Computed values

Ni3Mg2Si Laves phase
functional: r2SCAN
net transport spin polarization along the majority-spin direction: 0.0 %

Ba3HBr5 in Amm2
functional: r2SCAN+rVV10
static ε_r: 10.9